Computed values

| crystal | case | functional | remark | bulk-normalized out-of-plane polarization at the film's midplane [%] |
|---|---|---|---|---|
| wurtzite Zn₀.₆₇Mg₀.₃₃O(0001) sandwiched between short-circuited Ru(0001) electrodes | 8-cation-layer film, minority cations ordered in zigzag chains, hcp-Ru electrodes strained to the film lattice, monodomain model with sharp interfaces | r²SCAN+rVV10 | not checked against measurements; a band edge is near the Fermi level in r2SCAN+rVV10, so carriers may spill into the film | 103 |
| wurtzite-phase Zn₀.₆₇Mg₀.₃₃O (0001) layer between two grounded Al-terminated CoAl (001) contacts | 8 cation planes thick, ordered alloy with zigzag chains of the rarer cation, CsCl-type CoAl strained to fit the film, single domain | r²SCAN+rVV10 | not checked against measurements; an interface reacted; carriers spilled into the film in r2SCAN+rVV10, so barriers and fields reflect a pinned band edge, not the interface | 99 |